Simulation summary

1. YAl3N4 (space group Cm), Pt on Al's site, an ordered alloy, on the 2a site with 4 N neighbours at a mean 1.95 Å: DD-RSH-CAM (remark: spin-orbit coupling matters here, and is left out; less sure for a partly filled d or f shell; a charge may not be stable) trap level E$_t$ − E$_v$ (1-/2-) 2.99 eV, trap depth E$_c$ − E$_t$ (1-/2-) 1.27 eV, trap level E$_t$ − E$_v$ (2-/3-) 3.13 eV, trap depth E$_c$ − E$_t$ (2-/3-) 1.13 eV
2. Ga$_7$AlAs$_8$ (space group F$\bar{4}$3m), $\mathrm{Mn_{Al}}$, chemically ordered alloy: DD-RSH-CAM (remark: spin-orbit coupling matters here, and is left out; may be too deep; less sure for a partly filled d or f shell; this method missed its lab check) trap level E$_t$ − E$_v$ (0/1-) 0.27 eV, trap depth E$_c$ − E$_t$ (0/1-) 1.44 eV
3. rhombohedral yttrium oxide fluoride, $\mathrm{As_{O}}$: DD-RSH-CAM (remark: an unsure finite-size correction; the carriers may be the host's own; a charge may not be stable; the host's gap may be too wide; this method missed its lab check) trap level E$_t$ − E$_v$ (7+/5+) 2.60 eV, trap depth E$_c$ − E$_t$ (7+/5+) 5.93 eV
4. C-type dysprosium oxide, Pb replacing Dy, at the 8a Wyckoff position with 6 O nearest neighbours, average distance 2.28 Å: r2SCAN with HSE06 band edges (remark: spin-orbit coupling matters here, and is left out; a charge may not be stable; the host's gap may be too narrow; this method missed its lab check; 4f levels left out) trap level E$_t$ − E$_v$ (1-/2-) 5.38 eV, trap depth E$_c$ − E$_t$ (1-/2-) 0.08 eV